[r2SCAN meta-GGA] melt-quenched amorphous Si₀.₄Hf₀.₃₅Zr₀.₂₅O₂ (remark: a learned potential made the glass): DC dielectric constant = 11.8
[r2SCAN meta-GGA] melt-quenched amorphous Sn₀.₅₇Si₀.₂₉W₀.₁₄O₂.₁₄ (remark: a learned potential made the glass): DC dielectric constant = 9.58
[r2SCAN meta-GGA] melt-quenched amorphous Ge₀.₁Sb₀.₂₄Se₀.₆₆ (remark: a learned potential made the glass): DC dielectric constant = 17.7
[r2SCAN meta-GGA] melt-quenched amorphous Zn₀.₄₅Sn₀.₂₅Ga₀.₁₈Hf₀.₁₂O₁.₄₆ (remark: a learned potential made the glass): DC dielectric constant = 13.1